Calculated properties

According to r2SCAN+rVV10, ThNiBN in P4/nmm, tetragonal has a bulk modulus of 208 GPa.
At the r2SCAN+rVV10 level, Bi$_8$As$_8$O$_{23}$ in P1, triclinic shows a bulk modulus of 37 GPa.
At the r2SCAN+U level, Ra$_2$NiPtO$_6$ in P$\bar{3}$m1, trigonal shows a bulk modulus of 84 GPa.
According to r2SCAN, W25Re3GeAs in P4mm has a bulk modulus of 259 GPa.
According to r2SCAN, Na$_2$MgGeO$_4$ in Pc, monoclinic has a bulk modulus of 74 GPa.
According to r2SCAN+rVV10, Na2Zn7Sn2As8 in Pmmn has a bulk modulus of 59 GPa.
At the r2SCAN+U level, Ba3VO5 in I4/mcm shows a bulk modulus of 77 GPa.
According to r2SCAN, Y$_2$FeOs$_3$Si$_4$ in P$\bar{4}$m2, tetragonal has a bulk modulus of 162 GPa.
According to r2SCAN+U, WMo2O6 in I4/m has a bulk modulus of 101 GPa.
At the r2SCAN+U level, Ba$_5$Mo$_4$O$_{16}$(AsO$_4$) in P$\bar{1}$, triclinic shows a bulk modulus of 63 GPa.
According to r2SCAN, CaSiTeO$_6$ in P6$_3$22, hexagonal has a bulk modulus of 130 GPa.
At the r2SCAN level, cubic tricalcium dinitride shows a bulk modulus of 73 GPa.